First-principles data

trigonal ZnNiBaF₆ (P312); DFT (LDA); largest spin moment on one atom 1.662 μB